Computed values

Mg on Zn's site next to interstitial O in InGaZnO4 (space group P2/m) (Ga and Zn ordered in rows, charge +1, spin 1/2, about Cs symmetry) was studied in HSE06 hybrid DFT, where its sum of Ga atomic spin populations equals 0.00 electrons, its sum of In atomic spin populations equals -0.01 electrons, its sum of Mg atomic spin populations equals 0.00 electrons, its sum of O atomic spin populations equals 1.01 electrons and its sum of Zn atomic spin populations equals 0.00 electrons.
Within r2SCAN on HSE06 geometries, a N–vacancy defect pair (N_O–V_O) in beta-Ga2O3 (charge 0, spin 1/2, on the O site with 3 Ga at a mean 1.91 Å and the O site with 4 Ga at a mean 2.01 Å, about Cs symmetry) (remark: this charge is never the stable one) is found to have a sum of Ga atomic spin populations of 0.63 electrons, a sum of N atomic spin populations of 0.03 electrons and a sum of O atomic spin populations of 0.34 electrons.